Simulation summary

fluorinated (110) surface of rutile SnO2 bearing 9.3 F atoms per nm², reaction Sn* + 4 F* + 2 C2H6(g) → Sn vacancy + SnF2(C2H5)2(g) + 2 HF(g) at a top Sn atom (originally bonded to 5 O and 1 F), surface area of 1.29 nm² per cell / rev-vdW-DF2//r2SCAN+rVV10 (remark: r2SCAN+rVV10 missed its lab check on which materials etch; sensitive to the slab's thickness) / overall reaction energy per atom removed: 5.58 eV
abstraction reaction Ti(CH3)Cl3 + SiH3 → Ti(CH3)Cl2 + SiH3Cl in the gas phase / ωB97M-V//ωB97X-D3(BJ) (remark: this method missed its lab check on activation energies) / activation enthalpy at 298 K (from separated reactants, doublet path): -7.7 kJ/mol
the intermediate in the aqueous cleavage of the Si-O bond of SiF3-OSi(OH)3 (a cluster model of SiO2) by HF, no further explicit waters, etchant at 1 mol/L, associative path; at this point: adduct / B3LYP-D4/C-PCM / Si-O distance (bond to the leaving group): 1.972 Å
clean Pd(111), ordered monolayer of the amine C12H27N (R-NH2 → RNH2*, R = dodecyl), 3.81 molecules per square nanometre, with 1 in the computational cell / optB88-vdW on rev-vdW-DF2 geometries (remark: not checked against measurements; r2SCAN+rVV10's magnetism here may be an artefact; noisy by about 0.05 eV) / work function of the uncoated surface: 5.59 eV
In-Zn-O in the amorphous phase (In:Zn at. ratio 1:2), O atom (bonded to 2 In and 2 Zn; 3.43 Å from the defect) at an O vacancy (charge +2; the missing O was bonded to 2 In and 1 Zn; nearest metals In at 2.1 Å, Zn at 2.2 Å, In at 2.3 Å, Zn at 2.6 Å and Zn at 3.2 Å) / r2SCAN meta-GGA (remark: such values missed their lab check; a learned potential made the glass) / quadrupole coupling C_Q of ¹⁷O: 1.05 MHz / field-gradient asymmetry η: 0.85
reaction HI* → H* + I* on Ru/Si-terminated CsCl-type RuSi(110) precovered with 5.1 I per nm², in-plane cell area 0.97 nm² / harmonic transition-state theory on r2SCAN+rVV10//rev-vdW-DF2 (remark: the same calculation in rev-vdW-DF2 missed its lab check on clean surfaces' barriers; the layer rearranges into a higher form than its reference, and a lower one may exist) / log10 of the backward rate constant in s⁻¹ (300 °C, per site at unit coverages): 9.5
NbSi2 (space group P6222), interstitial Ni atom / optB86b-vdW on r2SCAN geometries (remark: not checked against measurements) / solution energy (against bulk Ni): 0.84 eV
reaction Rh(Me-amd)(CO)2* → Rh(CH3NC(CH3)NCH2)(CO)2* + H* on Rh(111), Me-amd: N,N'-dimethylacetamidinate / harmonic transition-state theory on optB88-vdW//rev-vdW-DF2 (remark: the same calculation in rev-vdW-DF2 missed its lab check on barriers; a ligand is bound by another atom than usual) / log10 of the forward rate constant in s⁻¹ (200 °C): 7.8 / log10 of the forward rate constant in s⁻¹ (300 °C): 8.9 / log10 of the forward rate constant in s⁻¹ (400 °C): 9.7
gadolinium-doped wurtzite GaN (33.3% of cation sites), (0001) thin film, +3% epitaxial strain, one Ga32Gd16N48 SQS supercell, lowest unconstrained path found for ferroelectric switching of 48 f.u. / r2SCAN+rVV10 (remark: not checked against measurements) / switching barrier: 48.0 meV per formula unit
aqueous conversion of [ReO3(C2H4NO2)(H2O)] (distorted octahedral, singlet, ligand bound by 1 amine N and 1 carboxyl O) to [ReO3(C2H4NO2)] (trigonal bipyramidal, singlet, ligand bound by 1 amine N and 1 carboxyl O), balanced by liquid water; ligand, in any protonation state: glycinate / r2SCAN-D4/SMD//B3LYP-D4 with no outer waters (remark: not checked against measurements) / standard Gibbs energy change at 25 °C: 15.7 kJ/mol
clean Cu(111), N atom (in C2H6N; bonded to 2 C, and to 2 Cu of the surface) of reacted Sn(NMe2)4 (split into C6H18N3Sn (on Cu) and C2H6N (on Cu)), coverage = 0.67/nm2 / RPBE ΔSCF on r2SCAN+rVV10 geometries (remark: its lab check passed, but had no case like this; other products may be lower) / core-level N 1s binding energy (from the Fermi level, calibrated to one measured line): 397.70 eV
Si-rich a-SiN:H with 13 at.% H (Si52N56H16 model), one NH3 molecule, at one cell's bottleneck, in a ring of 10 Si and 6 N atoms, centred 1.33 Å from the nearest atom of the undisturbed glass, closest contact H to H 1.65 Å / PBE0-D3(BJ) on r2SCAN+rVV10 geometries (remark: not checked against measurements; the glass is a bond-switching model; for the intact gas, which may also react with the glass; a lower path may be missing) / barrier to permeation (highest point of the easiest path through the glass, relative to the free gas): 1.58 eV / barrier to diffusion (highest point of the easiest path through the glass, relative to the lowest site): 2.11 eV
CF adsorbed on Ru(0001) already carrying 5.9 N adatoms per square nanometre, in-plane cell area 1.02 nm² / optB88-vdW//rev-vdW-DF2 (remark: the same calculation in rev-vdW-DF2 missed its lab check on clean surfaces) / formation energy (against CH4(g), HF(g) and H2(g)): 1.61 eV / change in adsorption energy from the clean surface (positive if weaker): 0.55 eV
C (space group Fd-3m), As on C's site next to interstitial H, net spin 1 μB at charge +1 and 0 μB at charge 0, in a metastable form at charge +1 / HSE06 hybrid DFT (remark: the pair isn't bound at some charges; such energies were too low in their lab check) / vertical emission energy if radiative (electron capture at charge +1): 2.77 eV / vertical photoionization energy (electron release from charge 0): 3.69 eV / vertical emission energy if radiative (hole capture at charge 0): 1.61 eV / vertical photoionization energy (hole release from charge +1): 2.53 eV
the gas-phase protolysis MoF6 + CH3SH → Mo(CH3S)F5 + HF / ωB97X-D3(BJ) / reaction entropy at 298 K and 1 bar: -7.2 J/(mol K) / zero-point contribution to the reaction enthalpy: 0.6 kJ/mol
a Ge dangling bond (backed by two Ge and one Si) near the interface of SiO2 on relaxed Si0.25Ge0.75(001), 0.5 Å into the Si0.25Ge0.75 from interface 2, total charge 0, reaction: Ge• + NH3 → Ge-NH2 + H / HSE06 + transition-state theory with a kT/h prefactor (remark: one path at one site in one model; the bonds that change differ from those named; the released atom ends up bonded, not free; an end point may not be fully relaxed; not checked against measurements) / log10 of the zero-point-corrected reverse rate per second (at 125 °C): 8.1 / log10 of the zero-point-corrected reverse rate per second (at 400 °C): 10.3